Relaxed structures from a DFT study of interstitial H near the interface of HfO2 on Ga-terminated GaAs(001)

They can include metastable forms and reference structures, such as a clean host or a free molecule. Learned potentials proposed many of the starting structures, and made any amorphous part.

A periodic cell (As40Ga48H3Hf38O87, charge -1), relaxed in r2SCAN:
216
Lattice="11.3358 0 0 0 11.3358 0 0.2078 -0.655 27.7449" pbc="T T T"
Ga 5.566 8.268 0.192
Ga 3.377 10.826 0.162
Ga 8.331 0.339 0.26
Ga 11.084 3.044 0.366
Ga 2.543 5.53 0.404
Ga 5.91 2.673 0.486
Ga 0.397 8.147 0.543
Ga 8.687 5.573 0.781
As 7.212 9.751 1.542
As 4.343 1.244 1.658
As 4.244 6.859 1.723
As 1.68 9.807 1.736
As 9.968 1.366 1.759
As 1.381 4.063 1.877
As 7.18 4.133 1.966
As 10.151 7.021 2.013
Ga 2.935 2.648 3.148
Ga 0.152 11.236 3.08
Ga 5.816 11.151 3.069
Ga 5.716 5.59 3.225
Ga 2.936 8.326 3.209
Ga 8.617 8.509 3.171
Ga 8.616 2.702 3.3
Ga 0.139 5.54 3.383
As 7.172 1.242 4.604
As 1.516 1.276 4.59
As 4.327 4.113 4.598
As 7.186 7.027 4.579
As 4.375 9.789 4.565
As 10.069 9.871 4.588
As 10.006 4.126 4.714
As 1.571 6.97 4.717
Ga 8.631 -0.099 6.035
Ga 0.121 2.694 6.05
Ga 5.777 2.707 6.003
Ga 8.564 5.585 6.042
Ga 0.107 8.419 6.038
Ga 5.776 8.407 6.019
Ga 2.944 11.191 6.002
Ga 2.974 5.534 6.083
As 4.361 1.294 7.41
As 1.533 4.115 7.449
As 10.005 6.998 7.431
As 7.193 9.819 7.428
As 10.036 1.306 7.483
As 7.172 4.14 7.468
As 4.385 6.982 7.475
As 1.525 9.814 7.481
Ga 5.782 -0.096 8.844
Ga 2.982 2.722 8.838
Ga 0.092 5.55 8.811
Ga 8.583 8.403 8.846
Ga 0.102 -0.108 8.919
Ga 8.617 2.729 8.896
Ga 5.78 5.574 8.915
Ga 2.948 8.388 8.901
As 1.508 6.908 10.249
As 1.591 1.332 10.265
As 7.185 1.295 10.297
As 4.351 4.135 10.3
As 10.037 4.184 10.289
As 7.192 7.028 10.313
As 4.39 9.838 10.289
As 9.942 9.816 10.285
Ga 0.217 2.794 11.64
Ga 11.361 8.319 11.576
Ga 2.999 -0.061 11.716
Ga 5.78 2.721 11.706
Ga 2.909 5.519 11.741
Ga 8.618 5.618 11.707
Ga 8.497 -0.166 11.799
Ga 5.795 8.466 11.765
As 10.105 1.354 12.912
As 1.514 9.713 12.853
As 7.177 4.22 13.107
As 4.342 7.011 13.057
As 4.409 1.363 13.21
As 1.538 4.109 13.25
As 9.976 7.02 13.161
As 7.07 9.815 13.373
Ga 11.208 10.907 14.09
Ga 8.591 2.635 14.251
Ga 2.785 8.317 14.394
Ga 5.577 5.487 14.475
Ga 0.29 5.835 14.475
Ga 3.268 2.981 14.665
Ga 8.735 8.522 14.699
Ga 6.016 0.329 14.791
O 7.602 1.27 14.95
O 1.628 7.01 15.047
O 9.848 9.979 14.954
O 4.287 4.401 15.309
H 3.327 9.321 15.446
O 0.633 -0.133 15.75
O 9.042 3.022 16.016
O 3.149 1.991 16.166
O 11.158 5.428 16.232
O 5.945 6.098 16.174
O 8.216 7.814 16.353
O 10.87 8.104 16.487
O 5.877 0.833 16.597
O 5.459 9.111 16.791
Hf 10.526 10.191 16.97
Hf 1.717 0.901 17.083
Hf 7.9 1.492 17.07
O 0.804 2.747 17.131
Hf 1.357 6.99 17.121
O 3.424 7.265 17.105
O 8.806 -0.189 17.223
O 3.421 -0.208 17.348
Hf 10.439 3.809 17.267
Hf 4.234 5.276 17.264
Hf 6.417 7.603 17.46
O 2.208 5.145 17.615
O 1.632 8.995 17.745
Hf 3.729 9.232 17.834
Hf 9.7 7.352 17.909
Hf 4.615 1.461 18.077
O 11.417 0.264 18.226
O 9.263 5.331 18.242
O 4.105 3.519 18.284
O 9.333 2.302 18.462
O 6.657 2.113 18.666
O 5.321 6.182 18.683
O 10.294 9.17 18.751
Hf 1.965 3.566 18.851
O 0.178 6.931 18.86
O 7.889 7.855 18.893
O 2.506 1.576 18.983
O 11.288 3.934 19.16
O 4.99 8.6 19.344
O 4.995 0.25 19.573
Hf 0.877 8.995 19.67
Hf 10.467 1.11 19.855
O 2.51 7.353 20.021
O 2.724 10.109 20.012
Hf 9.651 4.758 20.146
O 8.675 0.514 20.488
Hf 7.458 2.221 20.503
Hf 4.479 6.856 20.541
O 2.208 4.593 20.573
O 7.766 4.278 20.71
O 0.179 10.724 20.675
Hf 7.916 8.052 20.848
Hf 4.887 10.072 20.855
O 0.725 1.864 21.004
Hf 2.276 0.448 21.134
O 9.657 2.777 21.064
O 9.314 6.599 21.069
O 4.874 4.918 21.204
O 6.442 6.812 21.321
O 6.754 9.655 21.388
H 6.017 3.051 21.452
Hf 1.411 6.396 21.489
O 0.469 8.197 21.514
O 11.126 5.066 21.564
O 9.252 9.4 21.614
O 3.441 2.162 21.704
O 4.354 8.373 21.971
O 6.659 1.016 22.073
Hf 3.345 4.049 22.19
Hf 8.084 -0.413 22.345
O 4.067 -0.107 22.251
Hf 6.565 4.865 22.281
Hf 11.223 3.092 22.442
O 3.155 6.244 22.443
Hf 11.06 9.838 22.63
O 1.58 10.768 22.755
O 9.922 0.207 23.147
Hf 9.994 6.264 23.08
O 1.606 3.871 23.203
O 7.956 6.075 23.279
Hf 4.819 1.475 23.354
O 0.646 6.423 23.523
O 9.913 4.189 23.575
O 10.05 8.281 23.709
O 6.366 3.073 23.757
Hf 4.16 7.605 23.849
O 0.348 1.943 24.019
O 5.532 5.632 23.983
O 3.901 3.402 24.139
O 7.78 10.249 24.203
O 3.004 1.11 24.528
O 6.089 7.987 24.476
O 2.301 8.28 24.52
O 4.373 9.717 24.466
Hf 2.467 10.39 24.65
O 11.475 10.182 24.767
O 5.892 0.667 24.885
Hf 1.94 2.877 25.049
Hf 10.572 0.677 25.147
O 3.351 6.091 25.227
Hf 7.384 6.473 25.21
O 9.578 6.266 25.273
Hf 6.203 9.808 25.304
O 9.161 2.127 25.353
Hf 7.144 2.308 25.427
Hf 1.403 6.554 25.391
Hf 9.858 4.227 25.585
O 7.775 4.369 25.618
O 0.611 4.568 25.587
Hf 4.774 4.639 25.62
Hf 9.849 8.762 25.61
O 7.944 8.295 26.139
O 0.53 1.771 26.46
O 11.387 7.875 26.533
O 9.592 10.639 26.506
O 3.109 3.845 26.623
O 5.852 6.213 26.639
O 2.469 10.576 26.589
O 5.719 3.045 26.704
O 5.116 9.232 27.17
O 7.325 0.916 27.279
O 1.794 6.306 27.509
O 10.046 3.724 27.605
H 8.203 5.935 27.572

A periodic cell (As40Ga48H3Hf38O87, charge +1), relaxed in r2SCAN:
216
Lattice="11.3358 0 0 0 11.3358 0 0.2078 -0.655 27.7449" pbc="T T T"
Ga 5.888 2.467 0.239
Ga 5.411 8.329 0.246
Ga 8.196 0.133 0.256
Ga 3.288 10.806 0.322
Ga 10.943 3.032 0.452
Ga 2.53 5.53 0.499
Ga 0.405 8.136 0.614
Ga 8.64 5.531 0.836
As 7.143 9.643 1.6
As 4.322 1.25 1.668
As 9.836 1.283 1.73
As 7.11 3.981 1.839
As 4.215 6.828 1.777
As 1.321 4.021 1.886
As 1.637 9.759 1.859
As 10.116 6.988 2.025
Ga 5.777 11.123 3.085
Ga 0.065 11.201 3.11
Ga 2.896 2.617 3.164
Ga 5.697 5.466 3.184
Ga 8.568 8.428 3.221
Ga 8.541 2.648 3.29
Ga 2.9 8.263 3.296
Ga 0.092 5.497 3.407
As 1.47 1.232 4.585
As 7.13 1.195 4.62
As 4.292 4.064 4.604
As 7.146 6.915 4.569
As 4.353 9.748 4.584
As 10.011 9.819 4.609
As 9.954 4.062 4.7
As 1.522 6.905 4.756
Ga 0.084 2.648 6.047
Ga 5.737 2.655 6.014
Ga 5.755 8.336 6.011
Ga 2.904 11.144 6.005
Ga 8.59 -0.144 6.052
Ga 2.948 5.479 6.101
Ga 8.534 5.514 6.052
Ga 0.065 8.373 6.056
As 4.327 1.24 7.412
As 9.974 6.937 7.433
As 7.167 9.753 7.423
As 10.008 1.258 7.482
As 1.505 4.056 7.451
As 7.141 4.081 7.475
As 4.362 6.931 7.475
As 1.497 9.762 7.482
Ga 5.755 -0.157 8.833
Ga 2.961 2.672 8.838
Ga 0.075 5.5 8.809
Ga 8.564 8.351 8.841
Ga 0.081 -0.154 8.91
Ga 8.596 2.678 8.895
Ga 5.759 5.525 8.912
Ga 2.927 8.337 8.896
As 1.498 6.853 10.249
As 7.166 1.236 10.283
As 1.574 1.279 10.256
As 4.334 4.087 10.298
As 10.022 4.133 10.285
As 7.174 6.979 10.304
As 4.37 9.783 10.285
As 9.938 9.758 10.273
Ga 0.213 2.748 11.623
Ga 11.361 8.272 11.568
Ga 2.98 -0.112 11.696
Ga 5.774 2.673 11.687
Ga 2.901 5.469 11.741
Ga 8.61 5.579 11.685
Ga 5.78 8.412 11.747
Ga 8.496 -0.218 11.764
As 10.114 1.29 12.882
As 1.512 9.664 12.858
As 7.186 4.174 13.085
As 4.348 6.955 13.065
As 9.975 6.969 13.148
As 4.39 1.312 13.18
As 1.529 4.049 13.254
As 7.081 9.758 13.338
Ga 11.208 10.862 14.088
Ga 8.638 2.612 14.2
Ga 2.776 8.249 14.372
Ga 5.589 5.415 14.458
Ga 0.287 5.785 14.455
Ga 3.267 2.915 14.648
Ga 6.019 0.26 14.69
Ga 8.74 8.477 14.661
O 7.57 1.281 14.871
O 9.847 9.936 14.962
O 1.623 6.952 15.05
O 4.291 4.332 15.303
H 3.28 9.256 15.469
O 0.62 -0.156 15.764
O 9.121 2.934 15.997
O 3.168 1.957 16.19
O 11.164 5.406 16.245
O 5.981 5.985 16.175
O 8.247 7.732 16.319
O 5.883 0.717 16.517
O 10.908 8.095 16.494
O 5.521 9 16.672
Hf 7.872 1.433 16.935
O 3.449 7.166 17.042
Hf 10.515 10.171 16.964
Hf 1.705 0.885 17.083
Hf 1.375 6.927 17.114
O 8.793 -0.217 17.197
O 0.812 2.726 17.156
Hf 4.242 5.19 17.239
O 3.389 -0.257 17.331
Hf 10.464 3.795 17.255
Hf 6.459 7.51 17.408
Hf 3.773 9.154 17.647
O 2.222 5.101 17.673
O 1.682 8.903 17.769
Hf 9.73 7.325 17.876
Hf 4.621 1.399 17.979
O 11.399 0.254 18.225
O 9.296 5.305 18.242
O 4.1 3.448 18.303
O 6.64 2.119 18.486
O 9.253 2.328 18.527
O 5.33 6.088 18.678
O 7.921 7.852 18.846
O 10.323 9.139 18.768
Hf 2.02 3.543 18.934
O 0.181 6.877 18.878
O 2.453 1.524 19.043
O 11.313 3.872 19.193
O 4.929 8.52 19.241
O 5.002 0.2 19.476
Hf 0.909 8.953 19.673
Hf 10.655 1.19 19.864
Hf 7.788 2.299 20.106
O 2.534 7.304 20.053
O 2.704 10.066 20.058
Hf 9.73 4.833 20.152
O 8.876 0.561 20.426
Hf 4.515 6.766 20.488
O 7.768 4.293 20.602
O 2.316 4.522 20.684
Hf 4.831 10.004 20.718
O 0.252 10.776 20.698
Hf 7.977 8.184 20.774
O 9.77 2.902 21.082
O 9.284 6.629 21.093
Hf 2.286 0.419 21.153
O 0.788 1.907 21.155
O 6.464 6.957 21.171
O 6.788 9.817 21.188
O 5.076 4.812 21.305
Hf 1.505 6.406 21.542
O 11.196 5.187 21.594
O 0.479 8.207 21.552
O 9.272 9.503 21.627
O 6.873 1.412 21.756
O 3.421 2.092 21.935
O 4.409 8.334 21.966
O 4.101 -0.176 22.144
Hf 6.817 5.186 22.247
Hf 8.074 -0.308 22.253
Hf 3.527 4.009 22.347
H 6.865 2.232 22.416
O 3.268 6.178 22.438
Hf 11.309 3.252 22.483
Hf 11.093 9.947 22.643
O 1.62 -0.511 22.857
Hf 10.057 6.46 23.095
O 9.855 0.234 23.21
O 7.003 3.381 23.176
O 7.976 6.562 23.285
O 1.749 3.885 23.386
O 9.944 4.429 23.632
O 0.726 6.545 23.592
Hf 4.328 1.145 23.668
O 10.136 8.44 23.742
Hf 4.201 7.54 23.815
O 5.601 5.8 23.992
O 7.545 10.326 24.023
O 11.461 2.145 24.109
O 4.368 3.332 24.159
O 6.109 1.035 24.577
O 5.836 8.287 24.687
O 2.522 8.389 24.657
O 4.337 10.576 24.688
O 2.67 1.239 24.781
O 11.456 10.304 24.843
Hf 2.268 10.409 24.927
Hf 7.147 2.693 25.03
Hf 10.413 0.78 25.183
O 3.324 6.044 25.157
Hf 7.278 6.781 25.212
Hf 1.697 2.986 25.29
O 9.566 6.507 25.317
O 9.027 2.276 25.422
O 7.667 4.661 25.445
Hf 6.196 10.211 25.432
Hf 1.436 6.616 25.473
Hf 9.756 4.491 25.657
O 0.522 4.714 25.697
Hf 4.777 4.724 25.698
Hf 9.911 8.804 25.664
O 7.946 8.51 26.12
O 0.405 1.825 26.512
O 9.535 10.689 26.492
O 5.82 3.045 26.58
O 3.11 3.892 26.643
O 11.478 7.962 26.581
O 5.817 6.301 26.662
O 2.276 10.595 26.827
O 6.949 0.306 27.102
O 4.935 9.239 27.22
H 8.283 5.833 27.475
O 1.832 6.326 27.548
O 10.005 3.748 27.582

A periodic cell (As40Ga48H3Hf38O87, charge -1), relaxed in r2SCAN:
216
Lattice="11.3358 0 0 0 11.3358 0 0.2078 -0.655 27.7449" pbc="T T T"
Ga 5.955 2.444 0.055
Ga 5.469 8.262 0.171
Ga 8.23 0.045 0.267
Ga 3.322 10.803 0.287
Ga 11.06 2.909 0.428
Ga 2.607 5.449 0.409
Ga 0.438 8.063 0.572
Ga 8.72 5.377 0.784
As 4.384 1.26 1.61
As 7.146 9.597 1.612
As 9.863 1.236 1.735
As 4.242 6.798 1.731
As 7.107 3.93 1.786
As 1.644 9.735 1.8
As 1.384 3.988 1.86
As 10.093 6.957 1.958
Ga 2.944 2.588 3.132
Ga 5.721 5.448 3.142
Ga 5.788 11.119 3.055
Ga 0.083 11.167 3.095
Ga 2.922 8.248 3.24
Ga 8.575 8.395 3.211
Ga 8.554 2.627 3.26
Ga 0.1 5.473 3.342
As 1.489 1.221 4.564
As 7.139 1.186 4.612
As 4.313 4.057 4.589
As 7.151 6.895 4.564
As 4.353 9.743 4.56
As 10.02 9.796 4.602
As 9.964 4.057 4.672
As 1.522 6.9 4.71
Ga 0.094 2.644 6.027
Ga 5.749 2.657 6.011
Ga 8.545 5.508 6.045
Ga 5.753 8.336 5.997
Ga 0.077 8.363 6.047
Ga 2.907 11.139 5.996
Ga 8.596 11.183 6.049
Ga 2.949 5.481 6.075
As 4.319 1.25 7.407
As 1.499 4.069 7.443
As 9.971 6.947 7.432
As 7.154 9.76 7.428
As 10.008 1.271 7.48
As 7.144 4.09 7.479
As 4.351 6.943 7.471
As 1.49 9.774 7.483
Ga 5.743 -0.133 8.845
Ga 2.949 2.684 8.844
Ga 0.067 5.516 8.816
Ga 0.076 -0.132 8.927
Ga 8.594 2.695 8.912
Ga 5.755 5.542 8.92
Ga 2.921 8.361 8.906
Ga 8.557 8.363 8.854
As 1.559 1.312 10.29
As 7.143 1.273 10.301
As 4.318 4.106 10.303
As 10.011 4.163 10.305
As 1.475 6.89 10.253
As 7.168 6.996 10.327
As 4.347 9.824 10.303
As 9.906 9.801 10.287
Ga 11.335 8.319 11.582
Ga 5.754 2.713 11.731
Ga 0.19 2.788 11.669
Ga 2.877 5.499 11.74
Ga 8.599 5.598 11.744
Ga 8.461 -0.171 11.806
Ga 2.963 -0.072 11.758
Ga 5.771 8.457 11.76
As 10.056 1.363 12.931
As 1.458 9.714 12.892
As 4.315 6.998 13.027
As 7.158 4.2 13.154
As 9.951 7.042 13.179
As 4.382 1.374 13.256
As 1.506 4.12 13.279
As 7.023 9.828 13.375
Ga 11.138 10.917 14.124
Ga 8.562 2.614 14.336
Ga 2.802 8.33 14.384
Ga 5.567 5.532 14.486
Ga 0.276 5.878 14.503
Ga 3.256 3.026 14.705
Ga 8.69 8.562 14.704
Ga 6.024 0.377 14.832
O 9.752 10.049 15.013
O 7.654 1.209 15.058
O 1.651 7.019 15.065
O 4.283 4.449 15.325
H 3.423 9.322 15.384
O 0.535 -0.054 15.78
O 8.981 3.061 16.1
O 5.899 6.207 16.169
O 3.112 2.115 16.25
O 11.092 5.513 16.255
O 8.184 7.848 16.349
O 10.879 8.204 16.481
O 5.829 1.014 16.605
O 5.456 9.25 16.896
Hf 10.451 10.265 17.024
Hf 1.635 0.976 17.091
O 0.777 2.828 17.13
Hf 1.397 7.089 17.129
O 3.322 -0.123 17.201
Hf 7.844 1.557 17.226
O 3.455 7.364 17.192
Hf 10.42 3.871 17.286
Hf 4.215 5.349 17.269
O 8.733 -0.126 17.368
Hf 6.363 7.687 17.505
O 2.197 5.216 17.639
Hf 9.693 7.36 17.84
O 1.633 9.057 17.768
Hf 3.725 9.437 17.98
Hf 4.551 1.492 18.066
O 11.352 0.352 18.273
O 4.092 3.578 18.319
O 9.268 5.366 18.258
O 9.317 2.389 18.548
O 5.33 6.185 18.693
O 0.179 6.987 18.831
O 10.249 9.187 18.774
O 6.578 2.026 18.913
Hf 1.99 3.629 18.877
O 7.917 7.906 18.865
O 2.475 1.606 19.014
O 4.865 -0.111 19.221
O 11.303 3.973 19.192
O 5.005 8.581 19.417
Hf 0.823 8.966 19.673
Hf 10.426 1.217 19.923
O 2.613 10.083 19.932
O 2.518 7.331 20.051
Hf 9.641 4.762 20.157
O 7.7 4.337 20.548
Hf 4.497 6.856 20.521
O 8.652 0.649 20.657
O 2.286 4.537 20.66
O 0.167 10.755 20.7
Hf 7.4 2.255 20.805
Hf 8.048 8.151 20.817
Hf 5.019 10.117 20.861
Hf 2.159 0.387 21.08
O 0.683 1.905 21.083
O 9.305 6.573 21.083
O 6.476 6.956 21.129
O 9.678 2.891 21.184
O 5.037 4.872 21.247
Hf 1.497 6.384 21.523
O 0.45 8.16 21.539
O 6.829 9.63 21.455
O 11.179 5.142 21.599
O 9.276 9.513 21.671
O 6.226 0.803 21.802
O 3.44 2.087 21.779
O 4.42 8.386 22.011
O 3.829 -0.266 22.086
Hf 6.795 5.248 22.183
Hf 3.541 3.985 22.271
O 3.26 6.198 22.435
Hf 8.018 -0.348 22.474
Hf 11.308 3.227 22.486
O 6.883 3.256 22.693
Hf 11.08 9.873 22.666
O 1.524 -0.494 22.842
Hf 10.069 6.384 23.106
H 8.152 1.475 23.221
O 7.994 6.633 23.218
O 9.94 0.114 23.279
Hf 4.497 1.092 23.423
O 1.794 3.82 23.364
O 9.929 4.352 23.629
O 0.746 6.487 23.58
Hf 4.227 7.549 23.833
O 10.165 8.361 23.773
O 5.614 5.814 23.931
O 4.514 3.296 24.017
O 11.485 2.092 24.108
O 7.695 10.226 24.278
O 4.396 10.467 24.496
O 2.802 1.228 24.608
Hf 7.267 2.579 24.577
O 6.078 0.954 24.685
O 5.886 8.245 24.745
O 2.53 8.359 24.664
Hf 2.326 10.424 24.818
O 11.516 10.241 24.904
O 7.61 4.567 25.118
Hf 10.428 0.711 25.176
Hf 1.758 2.876 25.234
O 3.393 5.99 25.164
Hf 7.327 6.732 25.16
O 9.57 6.393 25.269
O 9.059 2.267 25.447
Hf 1.492 6.525 25.436
Hf 6.153 10.211 25.473
Hf 4.915 4.611 25.591
Hf 9.754 4.381 25.672
O 0.534 4.625 25.671
Hf 9.936 8.745 25.684
O 8.046 8.319 26.254
O 5.98 2.977 26.405
O 0.51 1.711 26.495
O 9.598 10.623 26.549
O 3.213 3.802 26.58
O 11.501 7.852 26.557
O 5.919 6.197 26.653
O 2.425 10.655 26.728
O 6.955 0.174 27.146
H 8.448 5.438 27.199
O 4.967 9.196 27.207
O 1.867 6.246 27.534
O 10.133 3.621 27.605

A periodic cell (As40Ga48H3Hf38O87, net moment 1 μB), relaxed in r2SCAN:
216
Lattice="11.3358 0 0 0 11.3358 0 0.2078 -0.655 27.7449" pbc="T T T"
Ga 5.954 2.442 0.047
Ga 5.472 8.26 0.161
Ga 8.231 0.044 0.264
Ga 3.322 10.801 0.279
Ga 11.06 2.91 0.422
Ga 2.606 5.449 0.404
Ga 0.436 8.064 0.566
Ga 8.716 5.377 0.778
As 4.383 1.258 1.605
As 7.147 9.595 1.608
As 9.864 1.237 1.734
As 4.243 6.798 1.727
As 7.106 3.927 1.784
As 1.644 9.734 1.796
As 1.383 3.989 1.857
As 10.092 6.954 1.954
Ga 5.788 11.117 3.045
Ga 2.945 2.586 3.122
Ga 5.722 5.446 3.135
Ga 0.084 11.167 3.086
Ga 2.923 8.246 3.232
Ga 8.575 8.393 3.203
Ga 8.555 2.626 3.255
Ga 0.101 5.472 3.335
As 1.49 1.22 4.557
As 7.138 1.185 4.605
As 4.312 4.056 4.582
As 7.151 6.894 4.557
As 4.353 9.742 4.553
As 10.02 9.795 4.595
As 9.964 4.057 4.667
As 1.523 6.899 4.703
Ga 0.095 2.642 6.02
Ga 5.75 2.655 6.004
Ga 8.546 5.508 6.038
Ga 5.754 8.334 5.99
Ga 0.077 8.362 6.04
Ga 2.909 11.139 5.988
Ga 8.597 11.182 6.041
Ga 2.95 5.478 6.068
As 4.32 1.25 7.4
As 1.499 4.068 7.436
As 9.971 6.947 7.424
As 7.154 9.76 7.419
As 10.007 1.27 7.472
As 7.144 4.09 7.47
As 4.351 6.94 7.463
As 1.49 9.774 7.474
Ga 5.745 -0.134 8.844
Ga 2.95 2.681 8.843
Ga 0.068 5.516 8.815
Ga 0.076 -0.135 8.924
Ga 8.594 2.695 8.909
Ga 5.756 5.539 8.917
Ga 2.923 8.361 8.901
Ga 8.557 8.361 8.853
As 1.476 6.893 10.244
As 1.557 1.31 10.281
As 7.144 1.274 10.295
As 4.32 4.103 10.295
As 10.009 4.163 10.298
As 7.167 6.994 10.319
As 4.348 9.823 10.295
As 9.904 9.803 10.28
Ga 11.336 8.319 11.591
Ga 5.754 2.711 11.744
Ga 0.188 2.785 11.671
Ga 2.884 5.504 11.741
Ga 8.593 5.591 11.747
Ga 8.465 -0.168 11.815
Ga 2.96 -0.078 11.757
Ga 5.773 8.457 11.763
As 10.057 1.363 12.932
As 1.46 9.712 12.891
As 4.316 7 13.024
As 4.379 1.361 13.25
As 7.155 4.199 13.157
As 9.949 7.037 13.171
As 1.512 4.124 13.262
As 7.031 9.826 13.367
Ga 11.143 10.916 14.134
Ga 8.559 2.607 14.348
Ga 2.81 8.332 14.4
Ga 5.57 5.542 14.498
Ga 0.282 5.881 14.513
Ga 3.257 3.032 14.714
Ga 8.704 8.555 14.732
Ga 6.02 0.374 14.862
O 9.754 10.048 15.009
O 7.655 1.196 15.055
O 1.649 7.028 15.063
O 4.281 4.456 15.319
H 3.442 9.341 15.371
O 0.538 -0.055 15.782
O 8.973 3.06 16.103
O 3.109 2.112 16.239
O 11.098 5.503 16.247
O 5.894 6.217 16.174
O 8.176 7.851 16.36
O 10.865 8.198 16.482
O 5.828 1.027 16.612
O 5.451 9.263 16.9
Hf 10.455 10.265 17.037
Hf 1.636 0.978 17.098
O 0.78 2.829 17.128
Hf 1.394 7.094 17.139
O 3.327 -0.117 17.202
Hf 7.848 1.558 17.242
O 3.451 7.374 17.188
Hf 10.421 3.867 17.291
Hf 4.212 5.355 17.275
O 8.734 -0.129 17.365
Hf 6.35 7.7 17.523
O 2.195 5.222 17.642
O 1.627 9.065 17.767
Hf 9.686 7.365 17.859
Hf 3.72 9.447 17.996
Hf 4.553 1.495 18.085
O 11.353 0.353 18.276
O 4.091 3.581 18.315
O 9.27 5.367 18.258
O 9.324 2.384 18.546
O 5.322 6.189 18.695
O 0.177 6.99 18.831
O 10.251 9.191 18.78
O 6.582 2.022 18.921
Hf 1.989 3.633 18.881
O 7.912 7.916 18.875
O 2.479 1.61 19.012
O 4.863 -0.112 19.229
O 11.304 3.977 19.191
O 5.011 8.585 19.42
Hf 0.825 8.969 19.682
Hf 10.427 1.211 19.934
O 2.612 10.087 19.932
O 2.512 7.337 20.049
Hf 9.639 4.76 20.16
Hf 4.492 6.859 20.529
O 7.701 4.333 20.553
O 8.65 0.643 20.658
O 2.287 4.54 20.66
O 0.168 10.756 20.703
Hf 7.401 2.252 20.821
Hf 8.045 8.147 20.832
Hf 5.028 10.121 20.875
Hf 2.16 0.388 21.089
O 0.687 1.907 21.082
O 9.309 6.573 21.077
O 6.47 6.952 21.128
O 9.678 2.886 21.183
O 5.034 4.872 21.245
Hf 1.495 6.384 21.526
O 0.448 8.161 21.542
O 6.827 9.618 21.484
O 11.179 5.14 21.599
O 9.277 9.514 21.674
O 6.221 0.789 21.802
O 3.443 2.086 21.779
O 4.416 8.389 22.012
O 3.827 -0.269 22.093
Hf 6.79 5.246 22.183
Hf 3.541 3.984 22.271
O 3.26 6.201 22.434
Hf 8.02 -0.35 22.481
Hf 11.308 3.225 22.487
O 6.865 3.252 22.693
Hf 11.079 9.872 22.672
O 1.523 -0.494 22.845
Hf 10.068 6.384 23.105
H 8.153 1.485 23.199
O 7.993 6.638 23.209
O 9.943 0.12 23.277
Hf 4.498 1.092 23.427
O 1.793 3.822 23.362
O 9.926 4.35 23.626
O 0.745 6.487 23.579
Hf 4.226 7.549 23.834
O 10.164 8.359 23.774
O 5.613 5.815 23.93
O 4.504 3.295 24.022
O 11.488 2.093 24.111
O 7.712 10.227 24.291
O 4.397 10.468 24.503
O 2.802 1.226 24.61
Hf 7.269 2.579 24.576
O 6.086 0.95 24.681
O 5.888 8.246 24.743
O 2.529 8.358 24.666
Hf 2.327 10.423 24.819
O 11.514 10.238 24.903
O 7.607 4.567 25.113
Hf 10.431 0.71 25.176
Hf 1.763 2.876 25.231
O 3.392 5.989 25.165
Hf 7.327 6.731 25.155
O 9.565 6.39 25.267
O 9.061 2.265 25.444
Hf 1.491 6.526 25.433
Hf 6.158 10.207 25.472
Hf 4.914 4.611 25.588
Hf 9.757 4.38 25.667
O 0.533 4.625 25.671
Hf 9.93 8.746 25.684
O 8.042 8.316 26.26
O 5.983 2.975 26.403
O 0.513 1.711 26.495
O 3.216 3.801 26.583
O 11.496 7.85 26.556
O 9.603 10.623 26.556
O 5.92 6.197 26.651
O 2.418 10.654 26.73
O 6.955 0.171 27.151
H 8.441 5.441 27.199
O 4.969 9.196 27.209
O 1.869 6.249 27.536
O 10.13 3.62 27.605
